Simulation summary

DD-r2SCANH with spin-orbit coupling predicts that Ga2GeTe (I-42d, #122) has an excess of the smallest direct bandgap over the fundamental bandgap at the DD-r2SCANH level of 0.00 eV.
DD-r2SCANH with spin-orbit coupling gives YCuOSe (P4/nmm, #129) an excess of the smallest direct bandgap over the fundamental bandgap at the DD-r2SCANH level of 0.00 eV.